DFT results

| Crystal | Symmetry | System | Functional | Remark | Result |
|---|---|---|---|---|---|
| NaGaCr2O4 | P-3m1 | - | r2SCAN+U | - | magnetic moment 0.00 μB per atom |
| cubic Ca₂AsI | Fd3̄m | light: 450, lifetime: 1, gap: HSE06, bands: semilocal | AMSET (on r2SCAN's bands) | - | mobility of electrons in the cell 27.3 cm²/(V s); mobility of holes in the cell 7.4 cm²/(V s) |
| CrRu4Ga3 | I4/mmm | (114) surface | r2SCAN | - | surface energy 2.08 J/m² |
| monoclinic Mo₃S₇ | C2 | - | r2SCAN+rVV10 | - | formation energy -0.88 eV per atom |
| triclinic SrTi₂H₆ | P1̄ | - | r2SCAN | - | formation energy -0.42 eV per atom |
| orthorhombic CrGe₂O₆ | Fdd2 | - | r2SCAN+U | the magnetic order is undecided | largest atomic moment 1.78 μB; magnetisation 0.28 T; lead of parallel spins over the best other order 0.0 meV per magnetic atom |
| monoclinic VCrMn₄Co₆B₆ (100) | Pm | - | r2SCAN | - | surface energy 2.82 J/m² |
| tetragonal LuFe₂Ge₂ | I4/mmm | - | r2SCAN | - | volume 16.1 Å³ per atom |